Q: What does rev-vdW-DF2 give for the band of the skeletal bend at N bonded to two C and Hf (mixed with the skeletal bend at Hf bonded to five N; the lower in wavenumber of 2 such; one mode per cell) at the reacting site after the step N-H* + Hf(NEtMe)4 → N-Hf(NEtMe)3* + HNEtMe on NH2-terminated α-cristobalite SiO2(101) (4.9 NH2/nm²) (simulation cell of 1.6 nm²) (remark: not checked against measurements; one of several forms of this termination; the product may have lower forms; less sure, as it couples to atoms that were held)?
A: The infrared intensity (per cell, field normal to the surface) is 8.2 km/mol.

Q: What does DFT (PBEsol) give for the band of the Si-Si stretch of SiH3 bonded to Si (mixed with the motion of the slab's own bonds; one mode per cell) at the reacting site after the step SiH4(g) → SiH3* + H* (at the two atoms of one dimer (bare Si and bare Si)) on clean Si(001)-(2×1) surface (simulation cell of 2.4 nm²) (remark: not checked against measurements; the product may have lower forms)?
A: The infrared intensity (per cell, field normal to the surface) is 0.2 km/mol.